Task: estimate the TM result for the (001) surface of ScTi3 (space group Cmcm) (9.3 Å film).
Answer: calculated E_g 0.0 eV

Task: estimate the optPBE-vdW result for Zr₃Zn₂O (space group P4₁32).
Answer: calculated E_g 0.0 eV

Task: estimate the r2SCAN result for the (10-10) surface of Sc3IrGa2Al3 (space group P-62m) (11.5 Å film).
Answer: calculated E_g 0.0 eV

Q: What does HSE06 give for the (001) surface of HfZrCoAs (space group P21/m) (14.0 Å film)?
A: The calculated E_g is 0.0 eV.

Q: What does HISS give for a (110)-oriented film of TiRh₈ (~11 Å thick ({100} of the parent cubic lattice), outermost Rh replaced by Pt)?
A: The calculated E_g is 0.0 eV.

Q: What does HSE06 give for chalcopyrite CdSiAs₂?
A: The calculated E_g is 1.5 eV.
Measurements on CdSiAs2 (I-42d) find a band gap of 1.51 eV (chalcopyrite).

Task: estimate the HSE12 result for Cd₂TeSe (space group Pmc2₁).
Answer: calculated E_g 1.7 eV

Task: estimate the HSEsol+SOC result for a (101)-oriented film of BaMg (with a thickness of about 12 Å).
Answer: calculated E_g 0.0 eV

Q: What does GLLB-SC give for Pb3Hg3SeTe2S3 (space group Cm)?
A: The calculated E_g is 1.1 eV.

Task: estimate the LDA result for MgScPd₅Pt (space group I2₁2₁2₁).
Answer: calculated E_g 0.0 eV

Task: estimate the PBEsol result for the (010) face of In₂AlN₂P (space group Imm2) (7.5 Å thick layer).
Answer: calculated E_g 0.0 eV

Task: estimate the rVV10 result for Cd₂ZnSeTe₂ (space group I4̄m2).
Answer: calculated E_g 0.3 eV

Task: estimate the HSE06 result for Cs₂KIrH₆ (space group Fm3̄m).
Answer: calculated E_g 3.9 eV

Q: What does HSE06 give for a (110)-oriented film of Au₈Ag (~12 Å thick ({100} of the parent cubic lattice), outermost Au replaced by Cu)?
A: The calculated E_g is 0.0 eV.

Q: What does PBEsol give for Sr5CaZn4Ga2 (space group P3m1)?
A: The calculated E_g is 0.0 eV.

Q: What does WC give for CuPd₄O₈ (space group R3m)?
A: The calculated E_g is 0.0 eV.

Q: What does rVV10 give for a 2D sheet of RhPCl₂ (space group P3m1) (number of layers: 2)?
A: The calculated E_g is 1.1 eV.

Task: estimate the rev-vdW-DF2 result for a (11-20) film of BaPdAs (about 9 Å thick).
Answer: calculated E_g 0.0 eV

Q: What does vdW-DF3-opt1 give for K₄Si₂As₃P (space group Cm)?
A: The calculated E_g is 1.0 eV.

Q: What does HSE06 give for the (100) surface of AuAl (space group I4/mcm) (13.1 Å film)?
A: The calculated E_g is 0.0 eV.
In experiments on bulk AuAl (monoclinic B31, P21/m), the band gap is 0 eV (metallic, no gap).

Task: estimate the HSE06 result for the (101̄0) face of Au₅Cu (space group P6̄2m) (12.7 Å thick layer).
Answer: calculated E_g 0.0 eV

Q: What does LDA give for the (112̄0) face of PbVAsO₆ (space group P312) (7.5 Å thick layer)?
A: The calculated E_g is 1.8 eV.

Task: estimate the HISS result for the (110) face of TiTa₂Ru₅Al₂ (space group P4/mmm) (8.7 Å thick layer).
Answer: calculated E_g 0.0 eV

Task: estimate the HSE03 result for the (100) face of Ni₂Si (space group P4/nmm) (5.1 Å thick layer).
Answer: calculated E_g 0.0 eV
As measured, bulk Ni2Si (Pnma) has a band gap of 0 eV (metallic, no gap).